Calculated properties

An O atom (neighbours Zn at 1.87 Å (which has 4 O), Zn at 2.05 Å (4 O), In at 2.12 Å (6 O), In at 2.13 Å (6 O); 3.88 Å from the defect) at an O vacancy holding one H (charge +1; as H on metal; the missing O was bonded to 5 Zn; nearest metals Zn at 1.9 Å, Zn at 2.0 Å, Zn at 2.1 Å, Zn at 2.4 Å and Zn at 2.5 Å) in a-InZnO (In:Zn = 1:2) was studied in HSE06 ΔSCF on r²SCAN geometries (remark: not checked against measurements; a learned potential made the glass; without the cell's charged background, about 0.2 eV higher per unit of positive charge), where its O 1s BE shift vs. mean O BE of the defect-free film equals 0.05 eV.
MeNH2 adsorbed on bare monoclinic HfO2(-111) (coverage 0.76 per nm², intact) was studied in RPBE-D3//r²SCAN+rVV10, where its electronic adsorption energy ΔE_ads, exothermic negative equals -1.39 eV.
the reactant complex of the gas-phase ligand exchange Mo(CH3)Cl3 + Al(CH3)3 → Mo(CH3)2Cl2 + Al(CH3)2Cl (triplet) was studied in r²SCAN-D4//ωB97X-D3(BJ) (remark: not checked against measurements), where its 298 K enthalpy referenced to the isolated reactants equals -32.5 kJ/mol.
Within HSE06, Zr on Al's site next to Zr on Al's site in alpha-Al2O3 (space group R-3c) (charge +1, spin 1/2, about D3 symmetry, nucleus: Al with 6 O at 1.81 to 2.00 Å, 2.93 Å from the atom with the most spin, mean of 6 alike) (remark: the isotropic part lacks core polarization) is found to have an isotropic ²⁷Al HFCC of 2.98 MHz and a ²⁷Al dipolar hyperfine coupling b (A_∥ = a_iso + 2b) of 0.40 MHz.
AlH(CH3)2* → Al(CH3)2* + H* on Cl-precovered Al/Ir-terminated IrAl(110) (7.8 Cl/nm²) (surface cell area 1.02 nm²) was studied in RPBE//rev-vdW-DF2 (remark: an adsorbed state may be short-lived; it may split as it lands; the saddle has no imaginary mode on a rigid slab; the layer rearranges into a higher form than its reference, and a lower one may exist; the saddle is mainly another motion than the bond's breaking), where its activation barrier relative to the adsorbed reactant equals 0.23 eV.
the aqueous-phase reaction Ga(OH)F(H2O)-NHGa(OH)2(H2O) + H2O2 breaking the Ga-N bond but not the O-O bond of H2O2 (cluster model of GaN) (microsolvated by 3 extra waters, 1 mol/L etchant, metal binds the entering ligand first) was studied in r²SCAN-D4/SMD//B3LYP-D4 (remark: this method missed its lab check; includes the metal's uptake of water; the metal may hold too few waters; forms with a further bridge, which can be much lower, were left out), where its reactant-complex free energy at 25 °C, referenced to the free reactants equals -18.3 kJ/mol, its Gibbs free energy difference ΔG at 25 °C of transition state 1 (Ga-O formation accompanied by H transfer) with respect to the sum of the isolated reactants equals 20.7 kJ/mol, its relative free energy of the pre-cleavage intermediate carrying a new non-aqua ligand on the metal (25 °C, sum of isolated reactants set to zero) equals -9.1 kJ/mol, its relative free energy of TS2 at 25 °C (Ga-N cleavage, separated reactants taken as zero) equals 51.7 kJ/mol and its G_rel of the product complex (25 °C, reference: infinitely separated reactants) equals -22.2 kJ/mol.
Within RPBE on rescaled r²SCAN geometries (VASP), N in an interstitial site at the coherent twin boundary with (111) twin plane in gold (space group Fm-3m, #225) (ΔE = E(site) − E(most stable bulk site)) (remark: not checked against measurements) is found to have an E_seg (1.8 Å from the fault midplane, coordinated by 4 Au) of -0.059 eV.
Within r²SCAN+rVV10, an adatom of Ni on the Se face on free-standing monolayer WSSe (Janus 2H) (remark: such values missed their lab check) is found to have an ε(+/0) − E_v of -0.13 eV, an E_c − ε(+/0) of 1.98 eV, a charge-state transition energy E(+1/0) on the absolute vacuum scale of -5.80 eV, an ε(0/−) − E_v of 2.22 eV, an E_c − ε(0/−) of -0.37 eV and a charge-state transition energy E(0/-1) on the absolute vacuum scale of -3.45 eV.
A Ga atom (bonded to 4 O at 1.82 to 1.87 Å) in amorphous In-Ga-Zn oxide (In:Ga:Zn = 1:1:2) (defect-free, quenched sample 7) was studied in r²SCAN (remark: such values missed their lab check; a learned potential made the glass), where its C_Q(⁷¹Ga) equals -7.1 MHz and its quadrupolar asymmetry equals 0.80.
CH3CH2CCHCHCHCH(ads) → CH3CH2CCHCCHCH(ads) + H(ads) on CoSi2(110) with mixed Co/Si termination was studied in optB88-vdW//rev-vdW-DF2 (remark: the same calculation in rev-vdW-DF2 missed its lab check), where its activation barrier relative to the adsorbed reactant equals 0.41 eV.
Within HSE06 on r²SCAN geometries, Zn on Ge's site at the Lomer edge dislocation in Ge (space group Fd-3m) (Burgers vector 1/2⟨110⟩, line along ⟨110⟩, glide plane (001), core structure: 5/7 ring, one defect per 16.1 Å of line) (remark: the same calculation in r2SCAN missed its lab check in Si; an electronic state is unsure; the crystal between the cell's cores is strongly sheared) is found to have a binding energy to the dislocation in charge state -2 (positive = attractive) of 1.11 eV.
the CHCHCCH(O)CH2CH2CC* + O* → CHCHCCH(O)CH2CHCC* + OH* step on the (100) surface of Rh was studied in r²SCAN+rVV10//rev-vdW-DF2 (remark: not checked against measurements), where its energy change of the surface reaction, each species adsorbed on its own equals 0.48 eV.
Within r²SCAN, (11-20) cleavage of hafnium (space group P6_3/mmc, #194) (cleaved between atomic layers spaced 1.60 Å apart) (remark: r2SCAN probably overstates the clean faces' magnetism) is found to have a decohesion energy without relaxation at a separation of 0.15 Å beyond the equilibrium interplanar spacing of 0.072 J/m2, a decohesion energy without relaxation at a separation of 0.3 Å beyond the equilibrium interplanar spacing of 0.256 J/m2, a decohesion energy without relaxation at a separation of 0.45 Å beyond the equilibrium interplanar spacing of 0.509 J/m2, a decohesion energy without relaxation at a separation of 0.6 Å beyond the equilibrium interplanar spacing of 0.792 J/m2, a decohesion energy without relaxation at a separation of 0.8 Å beyond the equilibrium interplanar spacing of 1.194 J/m2 and a decohesion energy without relaxation at a separation of 1.05 Å beyond the equilibrium interplanar spacing of 1.699 J/m2.
Within r²SCAN, (011) cleavage of titanium monosilicide (space group Pnma, #62) (FeB-type structure, b < c < a setting, cleaved across a 0.62 Å interplanar gap, Si-terminated on both faces) (remark: r2SCAN probably overstates the clean faces' magnetism) is found to have a tensile stress across the cleavage plane when rigidly opened by 1.05 Å of 26.8 GPa, a tensile stress across the cleavage plane when rigidly opened by 1.4 Å of 17.1 GPa, a tensile stress across the cleavage plane when rigidly opened by 1.9 Å of 6.11 GPa, a tensile stress across the cleavage plane when rigidly opened by 2.6 Å of 2.05 GPa and a tensile stress across the cleavage plane when rigidly opened by 3.6 Å of 0.71 GPa.
A Zn atom (bonded to 4 O at 1.92 to 2.13 Å) in a-GaZnO (Ga:Zn = 1:5) (defect-free, melt-quenched sample 5) was studied in r²SCAN (remark: such values missed their lab check; a learned potential made the glass), where its zinc-67 quadrupolar coupling C_Q equals 29.1 MHz and its quadrupolar asymmetry equals 0.64.
Within r²SCAN-D4/SMD//B3LYP-D4, the aqueous cleavage of the Si-H bond of SiH(GeH3)(OH)-H (a cluster model of SiGe) by OH⁻ (3 further explicit waters, etchant at 1 mol/L, an alternative to the lowest path found, associative path) (remark: this method missed its lab check) is found to have a Gibbs free energy barrier at 25 °C (largest rise from the reactants or any preceding minimum) of 54.4 kJ/mol.